a-Al2O3 with an areal fluorine density of 7.2×10¹⁴ cm⁻², reaction Al* + 3 F* + 2 Al(CH3)3(g) → Al vacancy + 3 AlF(CH3)2(g) at a top Al atom (originally bonded to 2 O and 2 F), cell area 1.11 nm² by ωB97M-V//r²SCAN+rVV10 (remark: r2SCAN+rVV10 missed its lab check on which materials etch; one patch of a glass that a learned potential made; the surface is metastable, as it has a lower form) -> overall energy of reaction per atom etched 2.60 eV
a-HfO2 with an areal fluorine density of 6.7×10¹⁴ cm⁻², reaction Hf* + 4 F* + 4 CH3OH(g) → Hf vacancy + Hf(OCH3)4(g) + 4 HF(g) at a top Hf atom (originally bonded to 5 F and 1 O), cell area 1.19 nm² by rev-vdW-DF2//r²SCAN+rVV10 (remark: r2SCAN+rVV10 missed its lab check on which materials etch; one patch of a glass that a learned potential made; the surface is metastable, as it has a lower form) -> overall energy of reaction per atom etched 5.18 eV
α-AlF3(01-12) at its fivefold site, reaction Al* + 3 F* + 2 Sn(acac)2(g) → Al vacancy + AlF(acac)2(g) + 2 SnF(acac)(g) at a top Al atom (originally bonded to 5 F), 1.92 nm² cell by r²SCAN+rVV10 (remark: this method missed its lab check on which materials etch) -> overall energy of reaction per atom etched 4.13 eV